DFT results

1. Hg3Te2I2 (space group C2/c): r2SCAN+rVV10 electron density-of-states effective mass 0.51 m0, conduction-band effective DOS at 300 K 9.2e+18 per cm³, ΔE to next CB 0.01 eV, valence-band hole effective mass 2.5 m0, mdh* 6.5 m0, effective valence band density of states (300 K) 4.2e+20 per cm³
2. Ba3GeSe4 (space group Pmn2_1): r2SCAN+rVV10 electron density-of-states effective mass 1.5 m0, conduction-band effective DOS at 300 K 4.5e+19 per cm³, ΔE to next CB 0.00 eV, valence-band hole effective mass 1.5 m0, mdh* 2.8 m0, effective valence band density of states (300 K) 1.2e+20 per cm³
3. Ca2ZnO2Br2 (space group I4/mmm): r2SCAN+rVV10 electron density-of-states effective mass 0.90 m0, conduction-band effective DOS at 300 K 2.1e+19 per cm³, ΔE to next CB 0.62 eV, valence-band hole effective mass 0.72 m0, mdh* 1.8 m0, effective valence band density of states (300 K) 6.2e+19 per cm³
4. Ba2TiSnO6 (space group Fm-3m): r2SCAN meta-GGA electron density-of-states effective mass 9.9 m0, conduction-band effective DOS at 300 K 7.8e+20 per cm³, ΔE to next CB 0.00 eV, valence-band hole effective mass 1.9 m0, mdh* 6.5 m0, effective valence band density of states (300 K) 4.2e+20 per cm³
5. KWO2F3 (space group Imma): r2SCAN meta-GGA electron density-of-states effective mass 7.5 m0, conduction-band effective DOS at 300 K 5.1e+20 per cm³, ΔE to next CB 0.04 eV, valence-band hole effective mass 3.9 m0, mdh* 11 m0, effective valence band density of states (300 K) 8.6e+20 per cm³
6. Tl3Mg2Br7 (space group Cmmm): r2SCAN+rVV10 electron density-of-states effective mass 0.47 m0, conduction-band effective DOS at 300 K 8.2e+18 per cm³, ΔE to next CB 0.80 eV, valence-band hole effective mass 1.8 m0, mdh* 5.8 m0, effective valence band density of states (300 K) 3.5e+20 per cm³
7. Cs5In(P2Se6)2 (space group P4_2/m): r2SCAN+rVV10 electron density-of-states effective mass 0.80 m0, conduction-band effective DOS at 300 K 1.8e+19 per cm³, ΔE to next CB 0.19 eV, valence-band hole effective mass 1.8 m0, mdh* 2.3 m0, effective valence band density of states (300 K) 9e+19 per cm³
8. PbUV2O9 (space group P2_1/c): r2SCAN meta-GGA electron density-of-states effective mass 33 m0, conduction-band effective DOS at 300 K 4.7e+21 per cm³, ΔE to next CB 0.00 eV, valence-band hole effective mass 3.2 m0, mdh* 3.7 m0, effective valence band density of states (300 K) 1.8e+20 per cm³